Simulation summary

Q: What does PET-OMAD-S (machine-learned potential) give for LaGa$_{3}$Al (space group I4mm) (remark: doubtful: it relaxed to a cell whose proportions differ from the given one's by over 8%; without LO-TO splitting)?
A: The top zone-centre optical mode is 322 cm-1.